Computed values

[AM05] chalcopyrite ZnGeAs2 (space group I-42d) (remark: doubtful: it includes the strain energy of another functional's geometry): formation energy = -0.1 eV/atom [measured: formation enthalpy = -73.2 kJ/mol]
[DFT (r2SCAN)] Pb₂TiSnO₆ (space group P4/mmm) (remark: doubtful: it includes the strain energy of another functional's geometry): formation energy = -2.1 eV/atom
[DFT (PBE)] TaSiC₂ (space group P3m1) (remark: doubtful: it includes the strain energy of another functional's geometry): formation energy = 0.0 eV/atom
[LAK] NbW₃S₇Se (space group P3m1) (remark: doubtful: it includes the strain energy of another functional's geometry): formation energy = -0.9 eV/atom
[DFT (PBE)] InScAl₂O₆ (space group I4̄2m) (remark: doubtful: it includes the strain energy of another functional's geometry): formation energy = -2.5 eV/atom
[DFT (PBE)] Ta3PbS6 (space group P63/mcm): formation energy = -1.1 eV/atom
[TPSS] Y₂ScInN₄ (space group Pmmm): formation energy = -1.3 eV/atom
[PBE+D3] rhombohedral BiI3 (space group R-3): formation energy = -0.8 eV/atom [measured: formation enthalpy = -150 kJ/mol (298 K)]
[WC] TiVO4 (space group I-4m2), started as F222 (remark: doubtful: it includes the strain energy of another functional's geometry): formation energy = -2.8 eV/atom
[DFT (PBEsol)] antiperovskite Sr₃NP (space group Pm3̄m): formation energy = -0.9 eV/atom
[DFT (PBEsol)] Cu5Sn3 (space group P-6m2): formation energy = 0.1 eV/atom
[DFT (PBE)] GaAlO₃ (space group Cm): formation energy = -2.4 eV/atom
[DFT (LDA)] SnPbSeTe (space group Pm) (remark: doubtful: it includes the strain energy of another functional's geometry): formation energy = -0.4 eV/atom
[r2SCAN+rVV10] FeNi₆Al (space group P4/mmm) (remark: doubtful: it includes the strain energy of another functional's geometry): formation energy = -0.3 eV/atom
[DFT (PBEsol)] BaAg2O2 (space group P-3m1): formation energy = -0.9 eV/atom
[PW91] AuCdGe₈ (space group Cmmm): formation energy = 0.2 eV/atom
[rev-vdW-DF2] La₃FeAl₂O₉ (space group Cmmm) (remark: doubtful: it includes the strain energy of another functional's geometry): formation energy = -3.3 eV/atom
[DFT (PBEsol)] In2AlAsSb2 (space group P3m1): formation energy = -0.1 eV/atom
[PET-OMAD-S (machine-learned potential)] C₅Si₃ (space group P3m1): formation energy = 0.4 eV/atom
[DFT (PBE)] Mn₃PdN antiperovskite, spin-polarized, FM (remark: doubtful): formation energy = -0.2 eV/atom
[DFT (PBE)] Hf3Ag3Sn2 (space group P4mm) (remark: doubtful: it includes the strain energy of another functional's geometry): formation energy = -0.1 eV/atom
[PBE+D3(BJ)] BiSbSe₃ (space group C2/m): formation energy = -0.3 eV/atom
[r2SCAN+rVV10] ZrSe₂ (space group Pca2₁) (remark: doubtful: it includes the strain energy of another functional's geometry): formation energy = -1.4 eV/atom
[DFT (LDA)] AlSnTe₂ (space group P4/mmm) (remark: doubtful: it includes the strain energy of another functional's geometry): formation energy = -0.2 eV/atom
[DFT (PBE)] LaYAl₂O₆ (space group R32) (remark: doubtful: it includes the strain energy of another functional's geometry): formation energy = -3.3 eV/atom
[vdW-DF-cx] BTiN₂Cl (space group I4̄m2): formation energy = -1.2 eV/atom
[DFT (PBEsol)] ThCu2 (space group P6/mmm): formation energy = -0.2 eV/atom
[DFT (PBEsol)] ordered HfS₀.₅Se₁.₅, two-dimensional (2D) nanosheet (remark: doubtful: it includes the strain energy of another functional's geometry): formation energy = -1.4 eV/atom
[DFT (PBEsol)] MgO (space group Fm3̄m): formation energy = -2.8 eV/atom [measured: formation enthalpy = -601.6 kJ/mol (298 K, microcrystal)]
[PET-OMat-S (machine-learned potential)] HgZn₂Sn (space group F4̄3m): formation energy = 0.2 eV/atom
[DFT (r2SCAN)] CuAlNF (space group P3m1): formation energy = -1.5 eV/atom
[MS2] Ca6CAs2Te (space group P4/mmm) (remark: doubtful: it includes the strain energy of another functional's geometry): formation energy = -0.3 eV/atom